Calculated properties

Within r²SCAN+rVV10, the band of the Si-O stretch of OH bonded to Si (mixed with the bend of OH bonded to Si; one mode per cell) at the reacting site after the step O-HfCl3* + H2O → O-HfCl2(OH)* + HCl (earlier: HfCl4 binds at O-H and loses Cl as HCl) on (101) surface of α-cristobalite SiO2 with 4.9 Q³ silanols/nm² (1.6 nm² cell) (remark: not checked against measurements; the product may have lower forms) is found to have an out-of-plane IR intensity per cell of 59 km/mol.
Within LAK on r²SCAN geometries, a Zn atom (bonded to 5 O; 3.26 Å from the defect) at an O vacancy holding one H (charge +1; as H on metal; the missing O was bonded to 1 In, 1 Ga and 2 Zn; nearest metals Ga at 2.0 Å, Zn at 2.2 Å, Zn at 2.4 Å, In at 3.0 Å and Ga at 3.1 Å) in amorphous InGaZnO4 (remark: such values missed their lab check; a learned potential made the glass) is found to have a nuclear quadrupole coupling constant C_Q of ⁶⁷Zn of 16.4 MHz.